DFT results

Q: What does r2SCAN+rVV10 give for the reaction SiH2(g) + H* → SiH3* (insertion in a surface bond) at a surface Si atom on hydrogen-covered silicon (001)-2×1 surface with its in-plane lattice parameter changed by −3.0% (2.22 nm² surface cell)?
A: The r(Si-Si), bond formed, in the product geometry is 2.34 angstrom and the interatomic distance of the newly created Si-H bond in the reaction product is 1.49 angstrom.

Q: What does r2SCAN+rVV10 give for the reaction SiH2Cl2(g) → SiHCl2* + H* (dissociative adsorption; SiHCl2 goes to the Si atom and H to the Ga atom) at the two atoms of one dimer (bare Si and bare Ga) on clean Si(001)-(2×1) (2.36 nm² surface cell)?
A: The r(Si-Si), bond formed, in the product geometry is 2.34 angstrom and the interatomic distance of the newly created H-Ga bond in the reaction product is 1.55 angstrom.

Q: What does r2SCAN+rVV10 give for the reaction SiHCl3(g) → SiHCl2* + Cl* (dissociative adsorption) at the two atoms of one dimer (bare Si and bare Si) on otherwise H-covered Si(001)-2×1, with one Ge atom just under the site (2.36 nm² cell)?
A: The r(Si-Si), bond formed, in the product geometry is 2.34 angstrom and the interatomic distance of the newly created Cl-Si bond in the reaction product is 2.08 angstrom.

Q: What does r2SCAN+rVV10 give for the reaction Si2H6(g) → Si2H5* + H* (dissociative adsorption) at the two atoms of one dimer (bare Si and bare Si) on clean Si(001)-2×1 with a single Sb atom at the nearest non-bonded equivalent surface site (2.36 nm² surface cell)?
A: The r(Si-Si), bond formed, in the product geometry is 2.34 angstrom and the interatomic distance of the newly created H-Si bond in the reaction product is 1.49 angstrom.

Task: estimate the r2SCAN+rVV10 result for the reaction SiH3CH3(g) → SiH2CH3* + H* (dissociative adsorption) at the two atoms of one dimer (bare Si and bare Si) on clean Si(001)-2×1 with one C atom just underneath the site (2.36 nm² surface cell).
Answer: r(Si-Si), bond formed, in the product geometry 2.35 angstrom and interatomic distance of the newly created H-Si bond in the reaction product 1.49 angstrom